Na2Mn(SO4)2 in C2/c, (111) surface, ending in Na over O / r²SCAN+U / outward displacement of the outermost Na atoms relative to the slab centre: -0.18 Å
β-BFO(110) surface in Pnma, Bi-terminated, with half a layer of O, O and O beneath / r²SCAN+U / outward displacement of the outermost Bi atoms relative to the slab centre: -0.01 Å
BaMg₂Si₂ (barium magnesium silicide) in I4/mmm, (101) surface, terminated by half a layer of Ba, with Mg beneath / r2SCAN meta-GGA / outward displacement of the outermost Ba atoms relative to the slab centre: -0.19 Å
AlCrSbO6 in P42nm, (110) surface, ending in 3 O over Al2Cr2Sb2O6 / r²SCAN+U / outward displacement of the outermost O atoms relative to the slab centre: -0.01 Å
MgVN₂ (magnesium vanadium nitride) in P2/c, (101̄) surface, MgVN₂-terminated, with MgVN₂ beneath / r2SCAN meta-GGA / outward displacement of the outermost N atoms relative to the slab centre: 0.02 Å / outward displacement of the outermost Mg atoms relative to the slab centre: 0.03 Å / outward displacement of the outermost V atoms relative to the slab centre: -0.22 Å
CoRuF6 in R-3, (01-12) surface, ending in half a plane of F over 2 F, CoRu, 2 F, 2 F and 2 F / r²SCAN+U / outward displacement of the outermost F atoms relative to the slab centre: 0.02 Å
MgIrP (magnesium iridium phosphide) in P2₁/c, (100) surface, MgP-terminated, with Ir beneath / r2SCAN meta-GGA / outward displacement of the outermost Mg atoms relative to the slab centre: -0.12 Å / outward displacement of the outermost P atoms relative to the slab centre: 0.07 Å
intermetallic Pr₃Tl₅(111) surface in Cmcm, Tl-terminated, with Tl and Pr beneath / r2SCAN meta-GGA / outward displacement of the outermost Tl atoms relative to the slab centre: -0.18 Å
SnSiO₃(010) surface in P2/c, terminated by Sn₂O₂ (out of Sn₂O₆), with 4 O (out of Sn₂O₆) and 2 Si beneath / r2SCAN meta-GGA / outward displacement of the outermost Sn atoms relative to the slab centre: 0.05 Å / outward displacement of the outermost O atoms relative to the slab centre: -0.22 Å
ilmenite magnesium metastannate(0001) surface, Mg-terminated, with 3 O beneath / r2SCAN meta-GGA / outward displacement of the outermost Mg atoms relative to the slab centre: -0.55 Å
YMg11Pd in C2/m, (001) surface, ending in half a plane of MgPd over 2 Mg / r2SCAN meta-GGA / outward displacement of the outermost Mg atoms relative to the slab centre: 0.02 Å / outward displacement of the outermost Pd atoms relative to the slab centre: -0.83 Å
Ag₆SbF₁₂(0001) surface in R3̄, terminated by 3 F, with 3 F and 3 Ag beneath / r2SCAN meta-GGA / outward displacement of the outermost F atoms relative to the slab centre: -0.02 Å